First-principles data

MgPb2S2Se [Imm2], +1.5% biaxial strain in the (100) plane by PBE -> volume 25.7 Å³/atom